Simulation summary

When the cleavage of the Sc–O bond of the scandium silicate cluster model Sc(OH)<sub>2</sub>(H<sub>2</sub>O)-OSi(OH)<sub>3</sub> by HF<sub>2</sub>⁻ in water (1 M etchant, 3 more waters treated explicitly, bond from the metal to the incoming group forms first) is calculated with ωB97M-V/SMD//B3LYP-D4 (remark: this method missed its lab check; includes the metal's uptake of water; the metal may hold too few waters; forms with a further bridge, which can be much lower, were left out), the ΔE<sub>elec</sub> of I3 relative to the reactant asymptote, bond intact and a new group other than water on the metal is -180.2 kJ mol⁻¹, the electronic energy of the fourth transition structure (breaking of the Sc–O bond) measured from the reactants at infinite separation is -162.6 kJ mol⁻¹ and the electronic energy of the product complex relative to the isolated reactants is -187.2 kJ mol⁻¹.